First-principles data

## Ba₄CuMg₂Rh [P6̄m2, no. 187], neutral Rh_Mg (next to 3 Cu), 32-site supercell
r2SCAN+D3(BJ)+SOC results
mean density of states in a window of roughly ±0.4 eV centred on E_F: 0.757 states/eV per atom

## Pd₂SbSn₄ [R3̄m, no. 166], neutral Sb_Pd, 28-site supercell
LAK results
mean density of states in a window of roughly ±0.4 eV centred on E_F: 0.387 states/eV per atom

## GaPdY₂ [Fm3̄m, no. 225], neutral V_Pd, 32-site supercell
optB88-vdW results
mean density of states in a window of roughly ±0.4 eV centred on E_F: 0.705 states/eV per atom

## TiTaV2Ge2 [P4mm], Pb substituting for Ta, 1 in 4
DFT (LDA) results
mean density of states in a window of roughly ±0.4 eV centred on E_F: 0.689 states/eV per atom

## Yb4Ni8Sn3Pb [P4/mmm]
rMS-RPBEl results
remark: doubtful
mean density of states in a window of roughly ±0.4 eV centred on E_F: 0.632 states/eV per atom

## N₄Sc₃Zr [Cmmm, no. 65]
DFT-PBEsol results
mean density of states in a window of roughly ±0.4 eV centred on E_F: 0.158 states/eV per atom

## In₄LaPd [P2₁/m, no. 11]
DFT-r2SCAN results
mean density of states in a window of roughly ±0.4 eV centred on E_F: 0.348 states/eV per atom

## BaNaO₆Ta₂ [Cmmm, no. 65], neutral V_Ta, 30-site supercell
DFT-PBEsol results
mean density of states in a window of roughly ±0.4 eV centred on E_F: 0.607 states/eV per atom

## Al₁₂CoMn [Amm2, no. 38]
DFT-r2SCAN results
mean density of states in a window of roughly ±0.4 eV centred on E_F: 0.313 states/eV per atom

## CrMnAs [P4/nmm]
DFT-PBEsol results
mean density of states in a window of roughly ±0.4 eV centred on E_F: 0.918 states/eV per atom
highest spin moment of any atom: 2.660 μB
lab value: CrMnAs (Cu2Sb type, P4/nmm): ordered moment 3.14 μB (for Mn, M(II) site, mainly Mn)

## NbW3 [Immm]
r2SCAN+SOC results
mean density of states in a window of roughly ±0.4 eV centred on E_F: 0.380 states/eV per atom

## BaAu2Sn [R-3m]
MS-PBEl results
mean density of states in a window of roughly ±0.4 eV centred on E_F: 0.451 states/eV per atom

## C₇GeSi₇Sn [Pmm2, no. 25], neutral Fᵢ, 32-site supercell
MS0 results
mean density of states in a window of roughly ±0.4 eV centred on E_F: 0.051 states/eV per atom

## Ta2Nb2W7Mo [P3m1]
r2SCAN+SOC results
mean density of states in a window of roughly ±0.4 eV centred on E_F: 0.464 states/eV per atom

## IrPt₂Rh [F222, no. 22]
SCAN+rVV10 results
mean density of states in a window of roughly ±0.4 eV centred on E_F: 1.210 states/eV per atom
ΔH_mix relative to RhPt₃ (I4/mmm) and RhIr₃ (I4/mmm): 38.51 meV/atom

## BaGeIr [P2₁3, no. 198], Cs_Ba, 1-in-8 replacement
DFT-r2SCAN results
mean density of states in a window of roughly ±0.4 eV centred on E_F: 0.565 states/eV per atom

## In₃PSb₂ [P3̄m1, no. 164], S_P, 1-in-4 replacement
EV93 results
mean density of states in a window of roughly ±0.4 eV centred on E_F: 0.463 states/eV per atom

## MnNiPd₆S₈ [P2/m, no. 10]
BEEF-vdW results
mean density of states in a window of roughly ±0.4 eV centred on E_F: 0.292 states/eV per atom
spin polarization near E_F: -20.45 %
highest spin moment of any atom: 3.724 μB

## Ca₃SrZn₂ [P4mm, no. 99], Al_Zn (next to 4 Ca and 4 Sr), 1-in-8 replacement
DFT-r2SCAN results
mean density of states in a window of roughly ±0.4 eV centred on E_F: 0.765 states/eV per atom

## AlTi₂ [P6̄2m, no. 189], neutral Ti_Al, 36-site supercell
DFT-PBEsol results
mean density of states in a window of roughly ±0.4 eV centred on E_F: 0.878 states/eV per atom

## Al₃Au₂HfPtZr₂ [Amm2, no. 38], Ag_Au, doped with 12.5% silver
v2-sregTM results
mean density of states in a window of roughly ±0.4 eV centred on E_F: 0.440 states/eV per atom

## PdPtSi₂ [P2₁/m, no. 11], Al_Si (site 1 of 2), with 6.25% aluminum and -2% equibiaxial strain parallel to (100) in the ordered crystal's frame
optB88-vdW results
mean density of states in a window of roughly ±0.4 eV centred on E_F: 0.234 states/eV per atom

## Ag₉BiIn₂ [P4/mmm, no. 123]
DFT-r2SCAN results
mean density of states in a window of roughly ±0.4 eV centred on E_F: 0.279 states/eV per atom

## Cu₃Ni₁₃ [Amm2, no. 38], Co_Ni (site 2 of 7), 1-in-26 replacement
DFT-r2SCAN results
mean density of states in a window of roughly ±0.4 eV centred on E_F: 1.070 states/eV per atom
spin polarization near E_F: -71.42 %
total magnetization of the cell: 18.31 μB
highest spin moment of any atom: 2.027 μB